Calculated properties

Zr₂HfN₃ (1 1 0) [#139] (4.6 Å film) was studied in DFT-PBE, where its γ_surf equals 1.43 J m-2.